crystal  space group  system  method  remark  result
Ta2Se  P4/nmm  free-standing 2D crystal, 3 ML  HSE06+D3(BJ)  -  work function φ 3.59 eV
MgZr3Co4  C2/m  -  PBEsol+DMFT  -  largest long-lived d-shell local moment in the paramagnetic state 0.531 μB; largest unscreened (instantaneous) d-shell local moment 1.499 μB; mass enhancement m*/m 1.796
(1 0 0)-oriented Sr2CoWO6 surface  I4/m  d_slab = 5.5 Å  r2SCAN+rVV10  not the ground state  electron affinity 3.56 eV
(10-10)-oriented NaICl2 surface  P6_3/mmc  d_slab = 7.6 Å  vdW-DF3-opt2  -  E_vac − E_VBM 6.23 eV
Sr2Pt3PdAl4  P-4m2  V_Al (q = 0) (site 1 of 3), simulation box of 30 atoms  LDA  -  near-Fermi-level density of states (DOS, window half-width ≈ 0.4 eV) 0.469 states/eV per atom
MgPt12Ga3  P4/mmm  -  r²SCAN  -  near-Fermi-level density of states (DOS, window half-width ≈ 0.4 eV) 0.606 states/eV per atom
Zr2PdSi2  Immm  neutral Pd vacancy, 35-atom cell  GGA-PBEsol  -  near-Fermi-level density of states (DOS, window half-width ≈ 0.4 eV) 0.632 states/eV per atom
CsRb3Au4  R-3m  -  HISS  -  effective mass of electrons 0.26 mₑ
Zr2PtGa2  P4/mbm  vanadium-on-zirconium substitution, 1 out of 12  GGA-PBEsol  doubtful  total magnetic moment per cell 1.05 μB
HfZrCS  R3m  (11-20) surface, 5.0 Å film  GGA-PBEsol  -  work function φ 3.57 eV
PuPt2Si2  P4/nmm  -  r2SCAN+SOC  not the ground state  near-Fermi-level density of states (DOS, window half-width ≈ 0.4 eV) 0.858 states/eV per atom; maximum site-projected spin moment 4.836 μB; maximum absolute site-resolved orbital moment m_orb 1.533 μB
(1 0 1)-oriented Ti3Cu2Ga surface  P4/mmm  d_slab = 10.8 Å  HSE06  -  near-Fermi-level density of states (DOS, window half-width ≈ 0.2 eV) 0.712 states/eV per atom
Zr4NbC5  R-3m  N substituting for C (site 1 of 3), 20% N  GGA-PBEsol  -  near-Fermi-level density of states (DOS, window half-width ≈ 0.4 eV) 0.252 states/eV per atom
MgZn3Si2O8  Imm2  -  DD-r2SCANH  -  computed largest E_g near the Fermi energy 5.836 eV; computed HOMO-LUMO energy gap ΔE_HL 5.836 eV
MgV4O10  P-1  W substituting for V (4-fold site), 1 in 8  GGA-PBEsol  -  near-Fermi-level density of states (DOS, window half-width ≈ 0.4 eV) 0.312 states/eV per atom; spin polarization around the Fermi energy 83.37 %; total magnetic moment per cell 5 μB; maximum site-projected spin moment 0.946 μB
KHBr2  I4/mcm  (100) surface, 14.5 Å film  LDA  -  electron affinity 2.75 eV
(10-10)-oriented HfZr2Ru3 surface  P-3m1  d_slab = 11.8 Å  HISS  doubtful: it includes the strain energy of another functional's geometry  surface energy σ 2.87 J/m2
RbCrVCl6  P312  -  GGA-PBEsol  -  K_0 22 GPa
(1 0 1)-oriented tetragonal YNbO4 surface  -  d_slab = 4.7 Å  r²SCAN  -  average nearest-neighbour interatomic distance 1.913 Å; film thickness measured between the outermost atomic centers 4.026 Å; min. internuclear distance 1.829 Å
Co3Ni  R-3m  (11-20) surface, 3.7 Å film  vdW-DF-C09  -  near-Fermi-level density of states (DOS, window half-width ≈ 0.2 eV) 1.503 states/eV per atom; spin polarization around the Fermi energy -77.51 %; maximum site-projected spin moment 1.890 μB
Y2MnSe4  I4_1/amd  Ga_Mn, 1 out of 4  r2SCAN+rVV10  doubtful: the moment doesn't fit the electron count, so bands are partly filled on this k-mesh  total magnetic moment per cell 14.89 μB; maximum site-projected spin moment 4.469 μB
MoPtNi2  I4/mmm  V_Ni (q = 0), simulation box of 32 atoms  SOGGA  -  near-Fermi-level density of states (DOS, window half-width ≈ 0.4 eV) 0.838 states/eV per atom
Ca2Zn6Si3  P31m  V_Zn (q = 0) (4-fold site), pure-element reservoirs, 33-atom supercell  MS-PBEl  doubtful: it includes the strain energy of another functional's geometry  E_form 1.15 eV
In6AlP6As  P1  S_P (site 4 of 6), 1 out of 12  r²SCAN  doubtful  substitution energy E_sub 0.35 eV